Computed values

With PBEsol, we obtain for Ba2FeGa [R3m] a density of 4.829 g/cm^3, an average nearest-neighbor distance of 2.898 Å, a lattice parameter a of 4.323 Å, a cell length c of 25.52 Å and a mean distance between the gallium site and the 3 closest atoms of 2.496 Å.
Calculations on LiHSe [P-1] (in the InHSe lattice) with HSE06+D3(BJ) yield a theoretical lowest direct bandgap of 2.551 eV.
With PET-OMAD-S (machine-learned potential), we obtain for YScCS [P-6m2] (remark: without LO-TO splitting) a highest Γ-point phonon frequency of 552 cm^-1.
With PBEsol, we obtain for TiTa4Mo [C2/m] (-0.75% uniaxial strain along [100]) a softest optical mode frequency at q = 0 (negative if unstable) of 103.4 cm^-1.
Calculations on LiHfPtTl [F-43m] with PBEsol yield an atomic volume of 17.1 Å³ per atom.
With PBEsol+DMFT, we obtain for YLu3Co4C4 [I-42m] a maximum dynamically screened moment of a d shell in the paramagnetic state of 0.615 Bohr magnetons, a largest instantaneous d-shell magnetic moment of 1.534 Bohr magnetons and a quasi-particle mass in units of the bare band mass of 2.062.
Calculations on orthorhombic SiS2 [Ibam] with HSE06+D3(BJ) yield a theoretical electronic band gap of 3.87 eV.
With PBEsol, we obtain for Hf3NbN4 [I4/mmm] a compression modulus of 294 GPa.
With PET-OMat-S (machine-learned potential), we obtain for Rb2AgBi [Cmcm] a formation energy from the elements of -0.31 eV/atom.
With HSE06, we obtain for Rb2NaLuF6 [I4/m] a theoretical electronic band gap of 8.67 eV.
With DD-RSH-CAM, we obtain for K2PI5 [I4mm] a theoretical lowest direct bandgap of 3.384 eV.
Calculations on CdHgZn2S4 [I-42m] with r²SCAN+D3(BJ) yield a static relative permittivity of 10.9.